compound	space group	functional	magnetization M [Bohr magnetons per atom]
Mg2CdZn3	R-3m	r2SCAN meta-GGA	0.00